DFT results

Task: estimate the r2SCAN ΔSCF on r2SCAN+rVV10 geometries result for a surface Si atom (bonded to H and 2 Si, and to C of the adsorbate; 0.1 Å above the adsorbate-free surface's top heavy atom) beside reacted acetic acid (inserted into a surface Si-Si bond) on H–Si(100)(2×1) with one Si–H bond per dimer atom (coverage 0.85 per nm²) (remark: other products may be lower).
Answer: Si 2p3/2 XPS binding energy referred to the vacuum level of the surface before adsorption and calibrated to a single measured peak 104.32 eV, Si 2p3/2 core-level shift with respect to the substrate line 0.47 eV, initial-state Si 2p3/2 chemical shift referenced to the substrate signal 0.01 eV and relaxation contribution to the Si 2p3/2 chemical shift with respect to the substrate peak 0.46 eV

Q: What does PBEsol ΔSCF on r2SCAN+rVV10 geometries give for a surface Si atom (bonded to 3 O and C; 1.7 Å below the surface's top heavy atom; one of 4 alike) of (101) surface of α-cristobalite SiO2 with Si-CH3 groups at a coverage of 4.9 nm⁻² (remark: its lab check passed, but had no case like this)?
A: The Si 2p3/2 BE (vs. E_vac, one-point calibration to experiment) is 106.88 eV and the Si 2p3/2 core-level shift with respect to the substrate line is -0.34 eV.